Calculated properties

At the r2SCAN meta-GGA level, trimolybdenum silicide (Mo<sub>3</sub>Si) (Pm-3n) (Cr3Si-type structure, in shear on (001) along [110], other stresses relaxed) shows a separation of the molybdenum–silicon neighbours most extended by the load when sheared to 17.5% strain of 2.936 Å, a separation of the molybdenum–silicon neighbours most extended by the load when sheared to 21% strain of 2.993 Å, a separation of the molybdenum–silicon neighbours most extended by the load when sheared to 24.5% strain of 3.051 Å, a separation of the molybdenum–silicon neighbours most extended by the load when sheared to 28% strain of 3.111 Å, a separation of the molybdenum–silicon neighbours most extended by the load when sheared to 31.5% strain of 3.169 Å and a separation of the molybdenum–silicon neighbours most extended by the load when sheared to 35% strain of 3.203 Å.